Calculated properties

formula	method	result
InAs(110) [F-43m] covered by Nb3Sn(110) [Pm-3n]	r²SCAN+rVV10	shortest interfacial contact distance 2.58 Å; dipole potential step across the interface -1.03 eV
PdGa on c-BN(110)	r2SCAN	interfacial energy σ 3.89 J/m2
Na4OI2(001) [I4/mmm] covered by LaOF(001) [P4/nmm]	r²SCAN+rVV10	ideal work of separation (W_sep) 0.60 J/m2; shortest interfacial contact distance 2.17 Å; dipole potential step across the interface 0.58 eV
TiGe2 on GaN(10-10)	r2SCAN	interfacial energy σ -0.14 J/m2